Task: estimate the r2SCAN+rVV10 result for lead diselenide in I4/mcm.
Answer: interband ε2 (0.5 eV) 1.7, interband ε2 (0.75 eV) 3.6, interband ε2 (1 eV) 5.2, interband ε2 (1.25 eV) 6.5, interband ε2 (1.5 eV) 6.3 and interband ε2 (2 eV) 7.8

Task: estimate the r2SCAN result for V₂MnFe in P4/mmm.
Answer: interband ε2 (0.5 eV) 40, interband ε2 (0.75 eV) 46, interband ε2 (1 eV) 28, interband ε2 (1.25 eV) 21, interband ε2 (1.5 eV) 19 and interband ε2 (2 eV) 18

Q: What does r2SCAN give for Rh₂WIn in P4/mmm?
A: The interband ε2 (3 eV) is 17 and the interband ε2 (5 eV) is 12.

Task: estimate the r2SCAN result for Pd5Pt4Ge4 in I4/m.
Answer: interband ε2 (3 eV) 11 and interband ε2 (5 eV) 7.5

Task: estimate the r2SCAN result for Sr₂PtSn₃ in Cm.
Answer: interband ε2 (3 eV) 15 and interband ε2 (5 eV) 5.8

Task: estimate the r2SCAN result for Sc₆RhAg₅ in Cmmm.
Answer: interband ε2 (3 eV) 9.5 and interband ε2 (5 eV) 6.3

Task: estimate the r2SCAN result for FePd₅Cu₄ in P4/mmm.
Answer: interband ε2 (0.5 eV) 45, interband ε2 (0.75 eV) 42, interband ε2 (1 eV) 43, interband ε2 (1.25 eV) 39, interband ε2 (1.5 eV) 32 and interband ε2 (2 eV) 19

Q: What does r2SCAN+rVV10 give for Ga₂Nb₃S₆ in R32?
A: The interband ε2 (3 eV) is 12 and the interband ε2 (5 eV) is 14.

Q: What does r2SCAN give for RuRhGaSn in F-43m?
A: The interband ε2 (0.5 eV) is 38, the interband ε2 (0.75 eV) is 29, the interband ε2 (1 eV) is 25, the interband ε2 (1.25 eV) is 23, the interband ε2 (1.5 eV) is 20 and the interband ε2 (2 eV) is 20.

Q: What does r2SCAN give for Ni9Ge2S2 in I-4m2?
A: The interband ε2 (3 eV) is 8.7 and the interband ε2 (5 eV) is 5.8.

Q: What does r2SCAN give for Sc₅NS₄ in I4/m?
A: The interband ε2 (3 eV) is 1.6 and the interband ε2 (5 eV) is 6.7.

Q: What does r2SCAN give for Rh₅Zn₄Si in P4/mmm?
A: The interband ε2 (0.5 eV) is 68, the interband ε2 (0.75 eV) is 39, the interband ε2 (1 eV) is 22, the interband ε2 (1.25 eV) is 16, the interband ε2 (1.5 eV) is 16 and the interband ε2 (2 eV) is 15.

Task: estimate the r2SCAN result for Ca₂Cu₂Sn₃ in Cmcm.
Answer: interband ε2 (0.5 eV) 25, interband ε2 (0.75 eV) 17, interband ε2 (1 eV) 16, interband ε2 (1.25 eV) 12, interband ε2 (1.5 eV) 14 and interband ε2 (2 eV) 22

Q: What does r2SCAN give for Ti₄ZnGeN₂ in P6̄m2?
A: The interband ε2 (3 eV) is 12 and the interband ε2 (5 eV) is 9.5.

Task: estimate the r2SCAN result for Ta5CuS in F-43m.
Answer: interband ε2 (3 eV) 18 and interband ε2 (5 eV) 14

Task: estimate the r2SCAN result for Ba2Pt3Ga in Pmm2.
Answer: interband ε2 (3 eV) 10 and interband ε2 (5 eV) 5.4

Q: What does r2SCAN give for Y2Rh3Ga5 in Ibam?
A: The interband ε2 (0.5 eV) is 60, the interband ε2 (0.75 eV) is 39, the interband ε2 (1 eV) is 31, the interband ε2 (1.25 eV) is 26, the interband ε2 (1.5 eV) is 21 and the interband ε2 (2 eV) is 17.

Q: What does r2SCAN give for SrIrGaAl₃ in Pmma?
A: The interband ε2 (0.5 eV) is 14, the interband ε2 (0.75 eV) is 11, the interband ε2 (1 eV) is 10, the interband ε2 (1.25 eV) is 10, the interband ε2 (1.5 eV) is 12 and the interband ε2 (2 eV) is 24.

Task: estimate the r2SCAN result for MnIr₇ in Fm3̄m.
Answer: interband ε2 (3 eV) 20 and interband ε2 (5 eV) 7.5

Task: estimate the r2SCAN result for PdPt₉Sn₂ in P4/mmm.
Answer: interband ε2 (0.5 eV) 105, interband ε2 (0.75 eV) 49, interband ε2 (1 eV) 34, interband ε2 (1.25 eV) 38, interband ε2 (1.5 eV) 39 and interband ε2 (2 eV) 27

Task: estimate the r2SCAN result for CaIr2Al2 in P4/mbm.
Answer: interband ε2 (3 eV) 9.3 and interband ε2 (5 eV) 6.2

Q: What does r2SCAN give for VFe₅Al₄ in P4/mmm?
A: The interband ε2 (0.5 eV) is 41, the interband ε2 (0.75 eV) is 43, the interband ε2 (1 eV) is 39, the interband ε2 (1.25 eV) is 34, the interband ε2 (1.5 eV) is 28 and the interband ε2 (2 eV) is 23.

Q: What does r2SCAN give for BaAu in Pm3̄m?
A: The interband ε2 (3 eV) is 1.5 and the interband ε2 (5 eV) is 5.6.

Task: estimate the r2SCAN result for Hf2InN in P63/mmc.
Answer: interband ε2 (0.5 eV) 22, interband ε2 (0.75 eV) 25, interband ε2 (1 eV) 25, interband ε2 (1.25 eV) 25, interband ε2 (1.5 eV) 24 and interband ε2 (2 eV) 20